First-principles data

harmonic transition-state theory on RPBE//rev-vdW-DF2 gives the reaction PtCl2(CO)* → PtCl2* + CO* on Si-terminated PtSi(011) (axes b < a < c) a log10 of the forward rate constant in s⁻¹ (200 °C) of 0.1, a log10 of the forward rate constant in s⁻¹ (300 °C) of 2.6, a log10 of the forward rate constant in s⁻¹ (400 °C) of 4.4 and a log10 of the backward rate constant in s⁻¹ (300 °C, per site at unit coverages) of 5.4.